First-principles data

Calculations on ordered Ba0.2Ca0.8O in C2/m with DFT-r2SCAN yield a mean Ca–neighbor distance (6 nearest neighbors) of 2.447 angstrom.
Calculations on Ca2ZnH3O3F3 in Cm with DFT-r2SCAN yield a mean Ca–neighbor distance (6 nearest neighbors) of 2.303 angstrom and a mean Zn–neighbor distance (6 nearest neighbors) of 2.165 angstrom.
With DFT-HSE06, we obtain for BaCa3BiTe2Br in Immm a mean Ca–neighbor distance (6 nearest neighbors) of 3.281 angstrom.
Calculations on Ba2CaC3N6 in C2/m with DFT-PBEsol yield a mean Ca–neighbor distance (6 nearest neighbors) of 2.468 angstrom and a mean Ba–neighbor distance (6 nearest neighbors) of 2.769 angstrom.